First-principles data

We ran MACE-MPA-0 (machine-learned potential) on Au<sub>2</sub>Cu<sub>2</sub>O<sub>3</sub> (I4<sub>1</sub>/amd, #141) and found that its single-crystal elastic constant C44 is 15.38 GPa, its isotropic Poisson ratio (VRH) is 0.413, its polycrystalline longitudinal sound velocity is 3.441 km/s, its transverse sound velocity v<sub>t</sub> of the polycrystalline aggregate is 1.322 km/s and its elastic Debye temperature θ<sub>D</sub> is 187.0 K. When TiWAl<sub>10</sub> (P312, #149) ((0001) biaxial strain, ε = +0.5%) is calculated with MACE-MPA-0 (machine-learned potential), the strain energy E<sub>s</sub> is 0.583 meV atom⁻¹ and the mean in-plane stress σ<sub>∥</sub> (positive = tensile) is 1.193 GPa.